DFT results

DFT-HSE06 run on CaZn4Al2 [I4/mmm] finished: electronic density of states near the Fermi level (within about 0.4 eV) = 0.342 states/eV per atom
r2SCAN+D3(BJ) run on Cu7BiO12 [Im-3], neutral C interstitial, 40-atom cell finished: electronic density of states near the Fermi level (within about 0.4 eV) = 0.357 states/eV per atom